First-principles data

- diamond cubic elemental silicon, (111)-oriented surface, hydrogen-terminated film, 18.8 Å thick: r2SCAN meta-GGA E_vac − E_CBM 3.83 eV
- ordered Mg0.25Cd0.25Zn0.5S (space group Amm2, no. 38): HSE06@PBE theoretical largest gap near EF 2.988 eV, theoretical HOMO-LUMO gap 2.988 eV
- ordered Cd0.5Zn0.5Te (space group R3m, no. 160), (11-20)-oriented surface, 8.8 Å thick film: DFT (PBEsol) E_surf 0.27 J m-2
- 1T-niobium disulphide, freestanding sheet, 2-layer-thick film: DFT (PBEsol) density of states N(E) averaged over approximately EF ± 0.2 eV 0.585 states/eV per atom
- NbSnS4 (space group P2/m, no. 10): PBE+D3(BJ) cell volume per atom 21.0 Å³ per atom
- BaSr2O3 (space group P-3m1, no. 164), (10-10)-oriented surface, 9.6 Å thick film: HSE06@PBE E_vac − E_CBM 1.98 eV
- ZnSnAs2 (space group P3m1): DFT-LDA (remark: doubtful) C44 20.88 GPa, polycrystalline Poisson's ratio ν (Hill average) 0.310, polycrystalline longitudinal elastic wave velocity vl 4.171 km/s, polycrystalline shear wave velocity 2.189 km/s, θD from elastic constants 251.7 K [expt.: ZnSnAs2 (I-42d): transverse speed of sound 2.49 km/s; ZnSnAs2 (chalcopyrite, I-42d): Debye temperature 271 K (calorimetric, 0 K value, low-temperature specific heat)]
- C (space group Fd-3m), (111) surface, 4.1 Å film, hydrogen-capped: HSE06@PBE E_vac − E_CBM 0.85 eV
- YScTa2O8 (space group P2), Zr substituting for Sc, 1 in 4: DFT (PBE) substitution energy 1.80 eV
- Sn3S2Se4 (space group Cm), sheet, 1 layer: MACE-MPA-0 (machine-learned potential) (remark: doubtful: it includes the strain energy of another functional's geometry) formation energy -0.35 eV per atom
- hexagonal close-packed elemental silver, (10-10)-oriented surface, 9.9 Å thick film: DFT (PBE) (remark: doubtful: it includes the strain energy of another functional's geometry) E_surf 0.74 J m-2 [expt.: Ag (phase not stated): mean surface energy 1.12 J/m² (at melting point)]
- Li6Hf2O7 (space group C2/c, no. 15), Y substituting for Hf, site fraction 1/4: HSE06 hybrid DFT (remark: doubtful) total spin moment per cell 0.500 μ_B, largest atomic spin magnetic moment 0.391 μ_B
- PtCuAl2 (space group P21, no. 4), (001)-oriented surface, 9.6 Å thick film: PET-MAD-S 1.6 (machine-learned potential) E_surf 1.43 J m-2
- Rh2Al9 (space group P21/c, no. 14): DFT (PBEsol) formation energy -0.50 eV per atom
- Rh2Sn (space group Pnma, no. 62), (010)-oriented surface, 6.3 Å thick film: DFT (PBEsol) E_surf 1.82 J m-2
- Sc3InN4 (space group C2/m): DFT (PBE) smallest interatomic separation 2.217 angstrom